DFT results

compound, space group, system, method, density of states within about 0.4 eV of the Fermi level [states/eV per atom]
PdSr₃Ba, Pm3̄m, "Rb replacing Ba, substituted fraction x = 1/8", r2SCAN, 0.831
MgY2Ag5, I4/mmm, "neutral Ag vacancy (next to 8 Ag, 4 Mg and 2 Y), 32-atom cell", r2SCAN, 0.514